γ-O7Si2Y2 (space group P2_1/c)
functional: HSE06
calculated electronic band gap: 6.73 eV

monoclinic HfN2TiZr2 (space group Pm)
functional: SevenNet-l3i5 (machine-learned potential)
E_f: -1.27 eV atom⁻¹

monoclinic AuBr2ClRb4 (space group P2/m)
functional: r²SCAN
static dielectric constant κ: 5.2

orthorhombic Ba2CdO3 (space group Immm)
functional: PBEsol
E_f: -2.03 eV atom⁻¹

rhombohedral MgPb3S2Se2 (space group R-3m)
functional: MACE-MPA-0 (machine-learned potential)
bulk modulus: 50 GPa

orthorhombic Al4BaCaPd2 (space group Amm2)
functional: PBEsol
V/N: 21.7 Å3/atom

trigonal MoS2Se2V (space group P3m1), at 3 GPa
functional: r2SCAN+D3(BJ)
V/N: 17.9 Å3/atom

trigonal CdF6InMo (space group P312)
functional: r2SCAN+rVV10
remark: doubtful: it relaxed to a cell whose proportions differ from the given one's by over 8%
harmonic mean of the directional hole effective masses: 2.223 m_0
maximum spin magnetic moment on a single atom: 1.984 Bohr magnetons

orthorhombic O8PbSiSn2 (space group Cmmm)
functional: B1WC
calculated minimum direct band gap: 1.679 eV

tetragonal GaPt2Si (space group P4/mmm)
functional: SCAN+rVV10
remark: doubtful: it includes the strain energy of another functional's geometry
E_f: -0.43 eV atom⁻¹

AuZn5 (space group P-62m), at 10 GPa
functional: r²SCAN
cell length a: 4.667 angstrom
unit-cell edge length c: 4.284 angstrom
calculated density: 10.76 g/cc
⟨d_NN⟩: 2.640 angstrom
shortest center-to-vertex distance in the Au coordination polyhedron: 2.677 angstrom
maximum first-shell bond length around gold: 2.695 angstrom

hexagonal BCaMg2N3 (space group P6_3/mmc), -1% biaxial strain in the (0001) plane
functional: r²SCAN
lowest zone-centre optic mode frequency (negative when imaginary): 46.13 1/cm